Simulation summary

formula  space group  functional  formation energy [eV/atom]
Be<sub>2</sub>Hg<sub>3</sub>SSe<sub>4</sub>  I-4m2  PET-MAD-S 1.6 (machine-learned potential)  -0.48
CSi<sub>7</sub>  R-3m  PBEsol  0.44